P-type carriers in ordered In0.875Al0.125As (F-43m) was studied in HSE06+SOC, where its (S²σ/τ)_max at T = 300 K equals 7.2 ×10¹⁰ W/(m K² s), its (S²σ/τ)_max at T = 600 K equals 25 ×10¹⁰ W/(m K² s) and its (S²σ/τ)_max at T = 900 K equals 45 ×10¹⁰ W/(m K² s).
Within HSE06+SOC, electrons in In4AsP3 (P-43m) is found to have a (S²σ/τ)_max at T = 300 K of 1.0 ×10¹⁰ W/(m K² s), a (S²σ/τ)_max at T = 600 K of 2.8 ×10¹⁰ W/(m K² s) and a (S²σ/τ)_max at T = 900 K of 5.1 ×10¹⁰ W/(m K² s).
Conduction-band electrons in Mg2Si2AsP3 (C2) was studied in r²SCAN+SOC, where its peak thermoelectric power factor per relaxation time at 300 K for a thermopower magnitude of 100 μV/K or more equals 2.5 ×10¹⁰ W/(m K² s), its peak thermoelectric power factor per relaxation time at 600 K for a thermopower magnitude of 100 μV/K or more equals 12 ×10¹⁰ W/(m K² s) and its peak thermoelectric power factor per relaxation time at 900 K for a thermopower magnitude of 100 μV/K or more equals 37 ×10¹⁰ W/(m K² s).
Conduction-band electrons in strontium hydride bromide (P4/nmm) was studied in r²SCAN+SOC, where its (S²σ/τ)_max at T = 300 K equals 4.0 ×10¹⁰ W/(m K² s), its (S²σ/τ)_max at T = 600 K equals 14 ×10¹⁰ W/(m K² s) and its (S²σ/τ)_max at T = 900 K equals 30 ×10¹⁰ W/(m K² s).
P-type carriers in BaCuScS3 (Cmcm) was studied in r²SCAN+SOC (remark: The undoped crystal's own electrons and holes change the coefficient by 10 μV/K or more up to 10¹⁸ per cm³ at 900 K, and the second set's often at heavier doping and lower temperature too. Those values hang on the gap, and on giving electrons and holes the same relaxation time. r2SCAN usually makes a gap too narrow. HSE06 gives these bands a gap of 1.76 eV), where its (S²σ/τ)_max at T = 300 K equals 7.1 ×10¹⁰ W/(m K² s), its (S²σ/τ)_max at T = 600 K equals 19 ×10¹⁰ W/(m K² s) and its (S²σ/τ)_max at T = 900 K equals 30 ×10¹⁰ W/(m K² s).
P-type carriers in ordered ZnTe0.5Se0.5 (P-4m2) was studied in r²SCAN+SOC, where its (S²σ/τ)_max at T = 300 K equals 5.7 ×10¹⁰ W/(m K² s), its (S²σ/τ)_max at T = 600 K equals 19 ×10¹⁰ W/(m K² s) and its (S²σ/τ)_max at T = 900 K equals 42 ×10¹⁰ W/(m K² s).
Conduction-band electrons in monoclinic yttrium oxyhydroxide was studied in HSE06+SOC, where its (S²σ/τ)_max at T = 300 K equals 3.2 ×10¹⁰ W/(m K² s), its (S²σ/τ)_max at T = 600 K equals 14 ×10¹⁰ W/(m K² s) and its (S²σ/τ)_max at T = 900 K equals 29 ×10¹⁰ W/(m K² s).
Within r²SCAN+SOC, conduction-band electrons in hexagonal lithium phosphide is found to have a (S²σ/τ)_max at T = 300 K of 4.7 ×10¹⁰ W/(m K² s), a (S²σ/τ)_max at T = 600 K of 13 ×10¹⁰ W/(m K² s) and a (S²σ/τ)_max at T = 900 K of 23 ×10¹⁰ W/(m K² s).